Simulation summary

Crystal & Symmetry & System & Method & Remark & γ$_{surf}$ [J/m²] \\
\hline
tetragonal Nb$_6$NiCu & I4/mmm, tetragonal & (100) surface plane, film thickness 9.3 Å & r2SCAN & - & 2.20 \\
tetragonal TaMo & P4/nmm, tetragonal & (100) surface plane, film thickness 9.6 Å & HSE06 & doubtful: it includes the strain energy of another functional's geometry & 3.58 \\